According to r2SCAN, La on Hf's site next to a vacancy of O in monoclinic HfO2 in P21/c (on the O site with 3 Hf neighbours at a mean 2.08 Å, net spin 0 μB at charge +1 and 1 μB at charge 0) (remark: the host also self-traps holes; such energies were too low in their lab check) has a photon energy of vertical emission on hole capture at charge 0, if radiative of 2.01 eV and a vertical hole photoionization energy of the defect in charge state +1 of 4.35 eV. According to ωB97M(2)//PBE0-D3(BJ), the gas-phase reaction WO2Br2 → WO2Br + Br has a reaction enthalpy for bond cleavage at 298 K of 387.6 kJ mol⁻¹.